Simulation summary

Q: What does LAK on r²SCAN geometries give for an O atom (bonded to 2 In and 1 Ga; 3.81 Å from the defect) at interstitial H (charge +1; as a hydroxyl; nearest metals Ga at 2.4 Å, Ga at 2.7 Å, In at 2.8 Å, Ga at 3.1 Å and Ga at 3.4 Å) in amorphous In-Ga-Zn oxide (In:Ga:Zn = 3:2:1) (remark: such values missed their lab check; a learned potential made the glass)?
A: The ¹⁷O NMR quadrupolar coupling parameter C_Q is 4.90 MHz.